clean Cu2O(111) slab, C atom (bonded to 3 H and O) of intact adsorbed MeOH, coverage 0.81 × 10¹⁴ cm⁻²
functional: HSE06 ΔSCF on r2SCAN+rVV10 geometries
remark: not checked against measurements; another termination may be more stable; the surface is metastable, as it has a lower form; includes a rearrangement of the slab; less sure, as electrons probably drifted into a level that the hole pulls down
C 1s CLS (reference: C bonded to 3 H and O in gas-phase MeOH): -0.40 eV

(001)-oriented anatase TiO2 after surface hydroxylation (4.7 × 10¹⁴ terminal OH groups/cm²), C atom (in C4H13N2OTi; bonded to 3 H and N; one of 4 alike) of the adsorbed product of the step O-Ti(NMe2)3* + H2O → O-Ti(NMe2)2(OH)* + HNMe2 (earlier: Ti(NMe2)4 binds at O-H and loses NMe2 as HNMe2), coverage 0.78 × 10¹⁴ cm⁻²
functional: r2SCAN ΔSCF on r2SCAN+rVV10 geometries
remark: not checked against measurements; the real surface's full reconstruction is left out; the product may have lower forms
core-level C 1s binding-energy shift relative to C bonded to 3 H and N in gaseous Ti(NMe2)4, a mean over 8 such atoms: -0.02 eV
initial-state part of the C 1s shift (relative to C bonded to 3 H and N in gaseous Ti(NMe2)4, a mean over 8 such atoms): 0.77 eV
final-state (screening) part of the C 1s shift (relative to C bonded to 3 H and N in gaseous Ti(NMe2)4, a mean over 8 such atoms): -0.79 eV

bare amorphous Al2O3, C atom (bonded to 3 H and O) of intact adsorbed MeOH, coverage 0.90 per nm²
functional: PBEsol ΔSCF on r2SCAN+rVV10 geometries
remark: not checked against measurements; one small patch, and a learned potential made the glass; at best metastable, as a reacted form is lower
C 1s CLS (reference: C bonded to 3 H and O in gas-phase MeOH): 0.94 eV

diamond (carbon), substitutional platinum atom, charge 0, atom: C with 4 C at 1.53 to 1.59 Å, 2.7 Å from the defect
functional: PBEsol ΔSCF on r2SCAN geometries
remark: such values missed their lab check; the ground state's spin is unsure; one k-point can split like atoms by about 0.3 eV
change in carbon 1s binding energy from its perfect-crystal value: 0.22 eV

bare monoclinic HfO2(-111), C atom (bonded to 3 H and Al) of intact adsorbed AlMe2(OiPr), coverage 0.76 per nm²
functional: HSE06 ΔSCF on r2SCAN+rVV10 geometries
remark: not checked against measurements
core-level C 1s binding-energy shift (relative to C bonded to 3 H and Al in gaseous AlMe2(OiPr), 1.95 Å from its heavy neighbour): -1.12 eV

α-cristobalite SiO2(101) with 4.9 single silanols per nm², C atom (in CH3Cl3W; bonded to 3 H and W) of the adsorbed product of the step O-WCl4* + AlMe3 → O-WMeCl3* + AlMe2Cl (earlier: WCl5 binds at O-H and loses Cl as HCl), coverage 0.61 per nm²
functional: HSE06 ΔSCF on r2SCAN+rVV10 geometries
remark: not checked against measurements; the product may have lower forms
C 1s binding energy shift relative to C bonded to 3 H and Al in gas-phase trimethylaluminum: 0.14 eV

SiO2/4H-SiC stack with (0001) and (000-1) interfaces (model 3), C atom (bonded to 1 P at 1.92 Å and 3 Si at 1.92 to 1.95 Å; bonded to the added P; 1.2 Å into the 4H-SiC from the interface at the Si face (0001) of 4H-SiC) at a Si dangling bond (backed by three C) with P in place of the Si (charge 0; 0.5 Å into the 4H-SiC from the interface at the Si face (0001) of 4H-SiC) in a stack
functional: PBEsol ΔSCF on HSE06 geometries
remark: atoms' shifts narrowly missed their lab check; one small model of the interface
C 1s chemical shift relative to the same atom in the absence of the defect: 0.29 eV
C 1s ΔBE, initial-state part (with defect minus without, same atom): 0.42 eV
C 1s ΔBE, final-state part (with defect minus without, same atom): -0.13 eV

bare Ir(111), C atom (in C5H5Mg; bonded to H, 2 C and Mg; one of 5 alike) of reacted MgCp2 (split into C5H5Mg (on Ir) and C5H5 (on Ir)), coverage 0.98 per nm²
functional: r2SCAN ΔSCF on r2SCAN+rVV10 geometries
remark: not checked against measurements; other products may be lower; a charge-transfer final state, so the main line may lie higher
core-level C 1s binding-energy shift (relative to C bonded to H, 2 C and Mg in gaseous MgCp2, after adding the adsorbate-free surface's work function): -0.35 eV
final-state (screening) part of the C 1s shift (relative to C bonded to H, 2 C and Mg in gaseous MgCp2, after adding the adsorbate-free surface's work function): -1.54 eV

half-monolayer (2×1) phase of O in triply coordinated sites on Mo(110), C atom (in C3H8N; bonded to 2 H, N and C) of reacted Zr(NEtMe)4 (split into C9H24N3Zr (on Mo and O) and C3H8N (on Mo)), coverage 0.55 × 10¹⁴ cm⁻²
functional: r2SCAN ΔSCF on r2SCAN+rVV10 geometries
remark: not checked against measurements; other products may be lower
core-level C 1s binding-energy shift (relative to C bonded to 2 H, N and C in gaseous Zr(NEtMe)4, after adding the adsorbate-free surface's work function): -0.50 eV
initial-state part of the C 1s shift (relative to C bonded to 2 H, N and C in gaseous Zr(NEtMe)4, after adding the adsorbate-free surface's work function): 1.66 eV
final-state (screening) part of the C 1s shift (relative to C bonded to 2 H, N and C in gaseous Zr(NEtMe)4, after adding the adsorbate-free surface's work function): -2.16 eV

Ge(100)-(2×1) with every dimer capped by one OH and one H, the OH groups aligned on one side of the row, C atom (in C2H6Al; bonded to 3 H and Al; one of 2 alike) of the adsorbed product of the step O-H* + AlMe3 → O-AlMe2* + CH4, coverage 0.78 × 10¹⁴ cm⁻²
functional: HSE06 ΔSCF on r2SCAN+rVV10 geometries
remark: not checked against measurements; the product may have lower forms
C 1s binding energy shift relative to C bonded to 3 H and Al in gas-phase trimethylaluminum: -1.72 eV

hydroxyl-covered MgO(111) bearing 13.1 bridge-bonded OH per nm², C atom (bonded to 3 H and Ga; one of 3 alike) of intact adsorbed GaMe3, coverage 1.09 × 10¹⁴ cm⁻²
functional: HSE06 ΔSCF on r2SCAN+rVV10 geometries
remark: not checked against measurements
C 1s binding energy shift with respect to C bound to 3 H and one Ga in gaseous trimethylgallium: -2.76 eV

bare NiSi(010), in the setting Pnma, whose b is the shortest axis, C atom (bonded to N and 3 C; one of 2 alike) of intact adsorbed W(NtBu)2(NMe2)2, coverage 0.44 per nm²
functional: RPBE ΔSCF on r2SCAN+rVV10 geometries
remark: not checked against measurements; the thin slab distorts; the surface is metastable, as it has a lower form; partly dissociated, with a bond stretched by over 18%
core-level C 1s binding-energy shift (relative to C bonded to N and 3 C in gaseous W(NtBu)2(NMe2)2, after adding the adsorbate-free surface's work function): -0.25 eV

bixbyite-phase In2O3(111) after hydroxylation, with 3.4 OH/nm² in bridging positions, C atom (in C2H6Ga; bonded to 3 H and Ga; C-Ga 1.95 Å) of the adsorbed product of the step O-H* + GaMe3 → O-GaMe2* + CH4, coverage 0.56 × 10¹⁴ cm⁻²
functional: HSE06 ΔSCF on r2SCAN+rVV10 geometries
remark: not checked against measurements; the product may have lower forms
C 1s binding energy shift with respect to C bound to 3 H and one Ga in gaseous trimethylgallium: -1.87 eV

hydrogen-passivated Si(100)-2×1 surface with a single H on every dimer atom, C atom (in C5H9O2; bonded to 3 H and C; one of 2 alike) of reacted acetylacetone (enol) (turned into C5H9O2 (with H from the slab, on Si)), coverage 0.85 × 10¹⁴ cm⁻²
functional: HSE06 ΔSCF on r2SCAN+rVV10 geometries
remark: not checked against measurements; other products may be lower
C 1s core-level shift relative to C bonded to 3 H and C in gas-phase Hacac, averaged over 2 such atoms: -1.87 eV

bare W(110), C atom (bonded to 3 H and Si; one of 3 alike) of intact adsorbed SiMe3(NEt2), coverage 0.88 per nm²
functional: PBEsol ΔSCF on r2SCAN+rVV10 geometries
remark: not checked against measurements
core-level C 1s binding-energy shift (relative to C bonded to 3 H and Si in gaseous SiMe3(NEt2), after adding the adsorbate-free surface's work function): -0.58 eV

AlN(0001) with a 3:4 ratio of adsorbed F to top-layer Al, C atom (bonded to 3 H and C) of intact adsorbed EtOH, coverage 1.00 × 10¹⁴ cm⁻²
functional: HSE06 ΔSCF on r2SCAN+rVV10 geometries
remark: not checked against measurements; the slab has an unscreened polarization field; a bond of the surface opens
C 1s core-level shift relative to C bonded to 3 H and C in gas-phase EtOH: -0.01 eV

(2×2)-O_hcp/Ru(0001) at θ_O = 0.25, C atom (in C2H6N; bonded to 3 H and N; C-N 1.47 Å) of the adsorbed product of the step Ti(NMe2)4 → Ti(NMe2)3* + NMe2*, coverage 0.99 × 10¹⁴ cm⁻²
functional: RPBE ΔSCF on r2SCAN+rVV10 geometries
remark: not checked against measurements; the product may have lower forms
core-level C 1s binding-energy shift (relative to C bonded to 3 H and N in gaseous Ti(NMe2)4, a mean over 8 such atoms, after adding the adsorbate-free surface's work function): -0.46 eV

β-Si3N4 (0001) surface without adsorbates, C atom (bonded to 3 H and Al, and to Si of the surface) of intact adsorbed AlMe2(OiPr), coverage 0.67 × 10¹⁴ cm⁻²
functional: PBEsol ΔSCF on r2SCAN+rVV10 geometries
remark: not checked against measurements; the surface is metastable, as it has a lower form; at best metastable, as a reacted form is lower
chemical shift of the carbon 1s binding energy relative to carbon bound to 3 H and Al in dimethylaluminium isopropoxide vapour: 1.52 eV

clean GaN(10-10) slab, C atom (bonded to H, N and 2 C; one of 2 alike) of intact adsorbed SiH3(NiPr2), coverage 1.01 × 10¹⁴ cm⁻²
functional: r2SCAN ΔSCF on r2SCAN+rVV10 geometries
remark: not checked against measurements; at best metastable, as a reacted form is lower
core-level C 1s binding-energy shift (relative to C bonded to H, N and 2 C in gaseous SiH3(NiPr2)): -0.02 eV
initial-state part of the C 1s shift (relative to C bonded to H, N and 2 C in gaseous SiH3(NiPr2)): 1.30 eV
final-state (screening) part of the C 1s shift (relative to C bonded to H, N and 2 C in gaseous SiH3(NiPr2)): -1.32 eV